Calculated properties

V3CuAg (space group Cmcm) / PET-OMat-S (machine-learned potential) / ΔEf 0.14 eV atom⁻¹
Rh₃IrMo₄ (space group I4/mmm) / DFT (LDA) (remark: doubtful: it includes the strain energy of another functional's geometry) / excess enthalpy over a mechanical mixture of P4/mmm MoIr and P4/mmm MoRh -3.259 meV per atom